| Crystal | Symmetry | Case | Theory | Remark | Result |
|---|---|---|---|---|---|
| monoclinic HfO2 | P21/c | C on O's site next to Lu on Hf's site, charge +3, on the O site with 3 Hf at 2.04 to 2.14 Å, atom: Lu with 6 O at 2.11 to 2.29 Å, part of the defect | r2SCAN ΔSCF | such values missed their lab check, which had only other elements | Lu 4d XPS chemical shift vs. Lu on the Hf site (q = -1) 1.10 eV; Lu 4d BE shift due to initial-state effects, relative to the Lu-on-Hf defect at q = -1 1.13 eV; final-state contribution to the Lu 4d core-level shift relative to Lu on the Hf site in charge state -1 -0.03 eV |
| m-ZrO2 (001) slab in vacuum (P21/c, 6 cation layers) | - | dopants in the surface cation layer: 1 Si for Zr in a bare 2×1 cell of 54 Å² | r2SCAN+rVV10 | not checked against measurements | energy of solution of silicon from α-cristobalite, releasing monoclinic ZrO2 -0.764 eV per Si; dopant-induced shift in the vacuum-level step ΔE_vac (dopant side minus far side) -0.24 eV |
| 4H-CSi | - | pair made of substitutional vanadium on the Si site and substitutional As on the Si site, 4H polytype, charge 0, spin 1, on the hexagonal site of Si and the quasi-cubic site of Si, about Cs symmetry, nucleus: As with 4 C at 1.89 to 1.94 Å, part of the defect, 3.17 Å from the atom with the most spin | HSE06 | the isotropic part lacks core polarization; in a test radical the isotropic part was over 25% off the all-electron value | ⁷⁵As principal hyperfine coupling constant of smallest magnitude 60.9 MHz; ⁷⁵As principal hyperfine coupling constant of intermediate magnitude 61.5 MHz; largest-magnitude principal value of the ⁷⁵As hyperfine tensor 68.1 MHz |
| Al2Au | Fm-3m, cubic | vacancy-mediated Ni diffusion, substitutional on the Al site, paired with V_Al | PBEsol on r2SCAN geometries | not checked against measurements | binding energy of the solute–vacancy pair (positive values mean binding) 0.30 eV |
| amorphous oxide of Ga and Zn in the atomic ratio 1:1 | - | O atom (bonded to 1 Ga and 3 Zn at 1.90 to 2.03 Å), defect-free quenched configuration #3 | r2SCAN with semicore states | such values missed their lab check; a learned potential made the glass | C_Q(¹⁷O) 2.99 MHz |
| clean β-Ga2O3(010) | - | ordered monolayer of the amine C12H27N (R-NH2 → RNH2*, R = dodecyl), 4.37 molecules/nm², 3 per cell | rev-vdW-DF2 | includes a rearrangement of the surface | number of gauche defects in the chains 0 per cell; mean molecule–substrate bond count 1 per molecule; bond length ⟨r(N_mol–Ga_surf)⟩ 2.03 angstrom |
| product-side complex on the gas-phase silylation pathway from HfF4 + SiHCl3 to Hf(SiCl3)F3 + HF | - | multiplicity = 1 | r2SCAN-D4//ωB97X-D3(BJ) | not checked against measurements | enthalpy minus the summed enthalpies of the isolated reactants, all at 298 K 150.1 kJ/mol |
| reaction Ta((CH3)3CN)(N(CH3)2)3(NH3)* → Ta((CH3)3CN)(N(CH3)2)3* + NH3* on N-terminated ε-TaN(10-11) | - | - | harmonic transition-state theory on RPBE//rev-vdW-DF2 | a pose with a barely broken bond is lower | log₁₀ of the forward rate constant k_f (s⁻¹) at 200 °C 11.2; log₁₀ of the forward rate constant k_f (s⁻¹) at 300 °C 11.6; log₁₀ of the forward rate constant k_f (s⁻¹) at 400 °C 11.9 |